DFT results

formula & system & functional & remark & result \\
\hline
non-crystalline In–Ga–Zn oxide with [In]:[Ga]:[Zn] = 2:1:1 & Ga atom (bonded to 4 O; 3.75 Å from the defect) at an O vacancy holding two H (charge 0; as two H on metals; the missing O was bonded to 2 In and 2 Zn; nearest metals Zn at 2.0 Å, In at 2.1 Å, In at 2.2 Å, Zn at 2.5 Å and Zn at 3.4 Å) & r2SCAN & not checked against measurements; a learned potential made the glass; with the core hole its sign may differ & initial-state Ga 1s binding-energy shift (relative to its element's mean in the defect-free film) 0.09 eV; initial-state Ga 1s binding-energy shift (relative to the same atom without the defect) 0.15 eV \\
hydroxylated α-Al2O3(0001), with 15.3 bridging OH per nm² & reaction O-H* + Si2H6 → O-SiH3* + SiH4 (first ligand exchange), 1.37 nm² cell & r2SCAN+rVV10 & this method missed its lab check on barriers; a lower path may exist & activation barrier (from the adsorbed state) 1.51 eV; transition-state energy (relative to the separated reactants) 1.12 eV; reverse barrier (from the adsorbed products) 0.82 eV; overall barrier (largest rise from any state to a later one, desorption included) 1.51 eV \\
gas-phase reaction WF5(OiPr) → WF5 + OiPr & - & PBE0-D3(BJ) & - & W-O distance to the leaving ligand in the reactant 1.802 Å; total Wiberg-Mayer bond order to the leaving ligand 1.16; relaxed force constant of the bond that breaks 494 N/m; Bader charge on the leaving ligand in the reactant -0.36 e; electronic dissociation energy to unrelaxed fragments 511 kJ/mol \\
otherwise H-covered Si(001)-2×1 & band of the umbrella of SiH3 bonded to Ge (mixed with the umbrella of SiH3 bonded to Si; one mode per cell) at the reacting site after the step Si2H6(g) → SiH3* + SiH3* (at neighbouring atoms of two dimers in one row (bare Si and bare Ge)), 2.4 nm² cell & PBEsol & the product may have lower forms & harmonic wavenumber 793 cm-1 \\
Si–Si cleavage step in silicon wet etching by aqueous HO2⁻ (cluster model SiH(SiH3)2-SiH3, no O–O cleavage) & 3 additional explicit water molecules, 1 M etchant, associative pathway, not the lowest path found & DLPNO-CCSD(T)/CBS//B3LYP-D4 plus ωB97M-V/SMD solvation & this method missed its lab check & Gibbs energy barrier at 25 °C (largest rise from the reactants or any minimum reached first) 97.0 kJ/mol \\
non-crystalline In–Ga–Zn oxide with [In]:[Ga]:[Zn] = 10:1:1 & In atom (bonded to 6 O at 2.17 to 2.25 Å), quenched structure 4, no defects & LAK on r2SCAN geometries & such values missed their lab check, which had only other elements; a learned potential made the glass & quadrupole coupling C_Q of ¹¹⁵In 152 MHz \\
O vacancy in amorphous In–Ga–Zn–O with a cation ratio In:Ga:Zn of 1:1:2 & - & DD-PBE0 & a learned potential made the glass; not checked against measurements & standard deviation over samples of the long-range migration barrier from the deepest site (charge +2) 0.18 eV \\
the gas-phase dissociation BClBr2 → BClBr + Br & - & r2SCAN-D4//ωB97X-D3(BJ) & not checked against measurements & bond dissociation energy at 0 K 4.14 eV \\
beta-SiC & H at the C position (H_C), charge state 0, 1 unpaired spin, H displaced from the lattice site, defect density 1e20 cm⁻³ & PBEsol (partly with r2SCAN force constants) + T-matrix and Boltzmann transport & the same calculation in r2SCAN missed its lab check; leaves out scattering by the defect's spin or reorientation; may not be converged in the phonon mesh; from a small supercell, whose images affect the defect strongly & lattice thermal conductivity at 300 K (free paths limited by boundaries to 20 nm) 26.6 W/(m K); lattice thermal conductivity at 300 K (free paths limited by boundaries to 100 nm) 51.5 W/(m K); lattice thermal conductivity at 300 K (free paths limited by boundaries to 1000 nm) 80.5 W/(m K) \\
gas-phase reaction PH2 → PH + H & - & a collision-limit estimate on PBE0-D3(BJ) & not checked against measurements & log10 of an upper bound on the high-pressure rate constant in s⁻¹ (200 °C) -19.1; log10 of an upper bound on the high-pressure rate constant in s⁻¹ (300 °C) -13.0; log10 of an upper bound on the high-pressure rate constant in s⁻¹ (400 °C) -8.7 \\
aqueous equilibrium [Ag(CN)2]⁻ + CN⁻ ⇌ [Ag(CN)3]²⁻ & ligand, in any protonation state: cyanide & ωB97M-V/SMD//B3LYP-D4 with 12 explicit outer waters & this method missed its lab check; the method's mean absolute error on like measurements is 1.8 log units & log10 of the binding constant at 25 °C 3.9; standard Gibbs energy of reaction at 25 °C -22.0 kJ/mol \\
parallel-stacked bilayer BN sliding from the Ab Bc to the Ab Ca configuration & compressive normal stress of 2 GPa across the layers, letters run bottom to top, capital letters denote anions & optB86b-vdW & not checked against measurements & lattice constant (fixed at the lone layer's) 2.510 Å; change in the electrostatic potential step (vacuum above minus below) -398.1 mV; switchable 2D polarization (half the magnitude of the change in the vertical dipole per area) 1.762 pC/m; 2D elastic constant C11 of one layer 289.3 N/m; 2D elastic constant C12 of one layer 63.8 N/m \\